Computed values

r²SCANh run on KV2O4 [Pmmn] finished: site magnetic moment (max.) = 1.41 Bohr magnetons, saturation magnetic polarisation Js = 0.37 T, min(E_non-FM) − EFM = 0.0 meV per magnetic atom